{"compound": "Zn3Ti4", "space_group": "P6/mmm", "method": "DFT (r2SCAN)", "D_calc [g/cm^3]": 5.97}
{"compound": "CoAl2F9", "space_group": "C2/m", "method": "r2SCAN+U", "D_calc [g/cm^3]": 3.18}